DFT results

r2SCAN+rVV10 gives SnTaNbO<sub>6</sub> (Cm) (remark: has imaginary modes; without LO-TO splitting) a highest-frequency Γ mode without LO–TO splitting of 836 cm-1.

r2SCAN gives Zn<sub>4</sub>P<sub>6</sub>N<sub>12</sub>Se (I-43m) a max. EO coefficient r<sub>ij</sub> of 0.92 pm/V, a largest product of the cubed refractive index and the Pockels coefficient of 8.17 pm/V, a highest n³r normalized by the relative permittivity in the field direction of 1.00 pm/V and a refr. index of 2.074.

PBEsol + spin-orbit coupling gives D022 HfGa<sub>3</sub> (I4/mmm) a λ<sub>ep</sub> of 0.27, a percentage of the electron-phonon coupling constant λ from the three lowest branches of 33 %, a superconducting transition temperature of 0.00 K, an anisotropic superconducting transition temperature of 0.00 K, a γ (with electron-phonon mass enhancement) of 3.0 mJ/(K² mol of formula units) and a N(E<sub>F</sub>) for both spins of 0.25 per eV per atom.

r2SCAN gives ordered ZnSe<sub>0.8</sub>S<sub>0.2</sub> (P3m1) a main Raman peak position of 51 cm-1, an area % of the strongest Raman peak of 13, a differential Raman cross section per unit volume of the strongest line of 8.7 ×10⁻⁹ per cm per sr, a total Raman efficiency S<sub>tot</sub> of 69 ×10⁻⁹ per cm per sr and an average electronic dielectric constant of 6.12.

r2SCAN gives Zn<sub>2</sub>GaO<sub>2</sub>N (Cmc2<sub>1</sub>) (remark: signs depend on the cell's orientation) a r<sub>13</sub>^ion of 0.58 pm/V, a r<sub>33</sub>^ion of 0.02 pm/V, a r<sub>23</sub>^ion of 0.55 pm/V, a r<sub>51</sub>^ion of 0.20 pm/V and a r<sub>42</sub>^ion of 0.24 pm/V.

r2SCAN gives LaZr<sub>2</sub>F<sub>11</sub> (Ibam) a phonon cutoff frequency of 644 cm-1, a maximum ω<sub>LO</sub>(Γ) of 643 cm-1, a DOS-weighted average phonon frequency ω<sub>av</sub> of 266 cm-1, a Debye temperature Θ<sub>D</sub> based on the mean phonon frequency ⟨ω⟩ of 511 K, a maximum phonon gap width Δω<sub>max</sub> of 74 cm-1 and an E<sub>ZPE</sub> of 49.5 meV/atom.

r2SCAN+U gives double perovskite Sr<sub>2</sub>CoUO<sub>6</sub> a phonon cutoff frequency of 727 cm-1, a DOS-weighted average phonon frequency ω<sub>av</sub> of 280 cm-1, a Debye temperature Θ<sub>D</sub> based on the mean phonon frequency ⟨ω⟩ of 536 K, a maximum phonon gap width Δω<sub>max</sub> of 45 cm-1, an E<sub>ZPE</sub> of 52.0 meV/atom and a specific heat capacity at constant volume c<sub>V</sub> (T = 298 K) of 0.368 J/(g K).

HSE06 + spin-orbit coupling predicts that negative charge carriers (e⁻) in ordered CdTe<sub>0.25</sub>S<sub>0.75</sub> (R3m) has a Seebeck coefficient at 900 K and a carrier concentration of 1e+18 cm⁻³ of -166 μV K⁻¹, a Seebeck coefficient at 900 K and a carrier concentration of 1e+19 cm⁻³ of -201 μV K⁻¹ and a Seebeck coefficient at 900 K and a carrier concentration of 1e+20 cm⁻³ of -77 μV K⁻¹.

r2SCAN + spin-orbit coupling predicts that ScInSe<sub>2</sub> (R3m) (remark: The undoped crystal's own electrons and holes change the coefficient by 10 μV/K or more up to 10¹⁹ per cm³ at 300 K, up to 10¹⁹ at 600 K and up to 10²⁰ at 900 K, and the second set's often at heavier doping and lower temperature too. Those values, of which some even have their sign reversed, hang on the gap, and on giving electrons and holes the same relaxation time. r2SCAN usually makes a gap too narrow. HSE06 gives these bands a gap of 0.36 eV) has an intrinsic σ/τ along the a axis at 300 K of 0.36 ×10¹⁸ per Ω m s, an intrinsic σ/τ along the a axis at 600 K of 1.7 ×10¹⁸ per Ω m s, an intrinsic σ/τ along the a axis at 900 K of 3.6 ×10¹⁸ per Ω m s, an undoped electrical conductivity over relaxation time along the c axis at 300 K of 0.95 ×10¹⁸ per Ω m s, an undoped electrical conductivity over relaxation time along the c axis at 600 K of 4.2 ×10¹⁸ per Ω m s and an undoped electrical conductivity over relaxation time along the c axis at 900 K of 8.5 ×10¹⁸ per Ω m s.

r2SCAN+U predicts that La<sub>2</sub>NiPdO<sub>6</sub> (P2<sub>1</sub>/c) has a nearest-neighbour Pd–O distance of 2.01 Å, a nearest-neighbour Ni–O distance of 2.04 Å and a nearest-neighbour La–O distance of 2.40 Å.

r2SCAN predicts that SrAu<sub>2</sub>O<sub>4</sub> (I4<sub>1</sub>/a) has a vibrational Helmholtz free energy at 50 K of 60 meV/atom, a vibrational Helmholtz free energy at 100 K of 58 meV/atom, a vibrational Helmholtz free energy at 200 K of 46 meV/atom, a vibrational Helmholtz free energy at 298 K of 26 meV/atom, a vibrational Helmholtz free energy at 600 K of -72 meV/atom and a vibrational Helmholtz free energy at 1000 K of -258 meV/atom.

r2SCAN predicts that ordered AuGaSe<sub>0.5</sub>S<sub>1.5</sub> (C2) (remark: has imaginary modes; without LO-TO splitting) has a highest-frequency Γ mode without LO–TO splitting of 377 cm-1.